Computed values

r2SCAN+rVV10 predicts that monoclinic SnVSe₄ in P2/m (lattice parameters set to VSnS₄ values) has a net moment of 0.19 μB/atom.
DFT-r2SCAN predicts that K2Co3PdO6 in C2/m has a net moment of 0.25 μB/atom.